Calculated properties

formula & system & method & remark & result \\
\hline
bare C54-phase TiSi₂(001) & surface Ti atom (bonded to 7 Si, and to N of the adsorbate; 0.2 Å above the adsorbate-free surface's top heavy atom) beside intact adsorbed SiMe3(NMe2), coverage 0.64 per nm² & r2SCAN ΔSCF on r2SCAN+rVV10 geometries & its lab check passed, but had no case like this; the thin slab distorts; the surface is metastable, as it has a lower form; a bond of the surface opens & Ti 2p3/2 core-level shift with respect to the substrate line 0.79 eV; initial-state contribution to the Ti 2p3/2 core-level shift relative to the substrate peak 1.19 eV; final-state component of the Ti 2p3/2 CLS (referenced to the substrate line) -0.40 eV \\
clean TiN(100) slab & surface Ti atom (bonded to 5 N, and to O of the adsorbate; 0.1 Å above the adsorbate-free surface's top heavy atom; one of 2 alike) beside intact adsorbed O2, coverage 0.86 per nm² & PBEsol ΔSCF on r2SCAN+rVV10 geometries & its lab check passed, but had no case like this & Ti 2p3/2 core-level shift with respect to the substrate line 0.44 eV \\
TiO₂(110) (rutile, clean surface) & surface Ti atom (bonded to 5 O; 1.4 Å below the surface's top heavy atom; one of 6 alike) & r2SCAN ΔSCF on r2SCAN+rVV10 geometries & less sure, as electrons probably drifted into a level that the hole pulls down; less sure for a transition metal in a compound & Ti 2p3/2 core-level shift with respect to the substrate line 0.05 eV; final-state component of the Ti 2p3/2 CLS (referenced to the substrate line) 0.13 eV \\